The band of the Si-H stretch of SiH bonded to three Si (2 modes per cell) at the reacting site before the step SiH2Cl2(g) → SiH2Cl* + Cl* (at two bonded surface atoms (bare Si and bare Si)) on otherwise H-covered Si(110) (1.3 nm² cell) was studied in r2SCAN+rVV10 (remark: not checked against measurements; this method's intensities are noisy on Si and Ge, and weak ones by twofold or more), where its I_IR per cell (E ⊥ surface) equals 19 km/mol.

The band of the rock of CH3 bonded to C (mixed with the rock of CH3 bonded to N; the highest in wavenumber of 3 such; 3 modes per cell) at the reacting site before the step O-H* + O-Hf(NEtMe)3* → (O)2Hf(NEtMe)2* + HNEtMe (earlier: Hf(NEtMe)4 binds at O-H and loses NEtMe as HNEtMe) on a-SiO2 with 4.1 surface OH sites per nm² (1.5 nm² supercell) was studied in PBEsol (remark: not checked against measurements; one small patch, and a learned potential made the glass), where its I_IR per cell (E ⊥ surface) equals 6.3 km/mol.

Within PBEsol, the band of the bend of OH bonded to two Hf (the higher in wavenumber of 2 such; 2 modes per cell) at the reacting site before the step O-H* + SiMe3(NMe2) → O-SiMe3* + HNMe2 on hydroxyl-terminated monoclinic HfO2(-111) with 2.3 terminal and 2.3 bridged OH per nm² (1.3 nm² supercell) (remark: not checked against measurements; rough, from few k-points) is found to have a per-cell infrared absorption intensity summed over x and y in the surface plane of 210 km/mol.

Within rev-vdW-DF2, the band of the symmetric N-H stretch of hydrogen-bonded NH2 bonded to Si (one mode per cell) at the reacting site after the step N-H* + MoF6 → N-MoF5* + HF on β-Si3N4(0001) with NH2 and NH coverages of 6.0 and 6.0 nm⁻² (1.5 nm² supercell) (remark: not checked against measurements; the product may have lower forms) is found to have an I_IR per cell (E ⊥ surface) of 2.8 km/mol.

Within r2SCAN+rVV10, the band of the bend of NH bonded to Al and Hf (mixed with the rock of NH2 bonded to Al; the lower in wavenumber of 2 such; one mode per cell) at the reacting site after the step N-H* + Hf(NMe2)4 → N-Hf(NMe2)3* + HNMe2 on AlN(10-10) slab with a single H adsorbed on every top-layer N and a single NH2 on every top-layer Al (0.9 nm² supercell) (remark: not checked against measurements; noisy force constants; the product may have lower forms) is found to have an I_IR per cell (E ⊥ surface) of 4.5 km/mol.

Within PBEsol, the band of the Mo-Cl stretch of Cl bonded to Mo (mixed with the skeletal bend at Mo bonded to Cl, Ge and two O; one mode per cell) at the reacting site after the step Ge-H* + MoO2Cl2 → Ge-MoO2Cl* + HCl on Ge(100)-(2×1), with one H on each dimer atom (1.3 nm² cell) (remark: not checked against measurements; the product may have lower forms; rough, from few k-points) is found to have a per-cell infrared absorption intensity summed over x and y in the surface plane of 50 km/mol.

Within rev-vdW-DF2, the band of the bend of OH bonded to two Al (the 3rd highest in wavenumber of 3 such; 2 modes per cell) at the reacting site before the step O-H* + MoF6 → O-MoF5* + HF on hydroxylated (0001) surface of α-Al2O3 at a bridging OH coverage of 15.3 nm⁻² (1.4 nm² supercell) (remark: not checked against measurements; less sure, as it couples to atoms that were held) is found to have an I_IR per cell (E ⊥ surface) of 5.9 km/mol.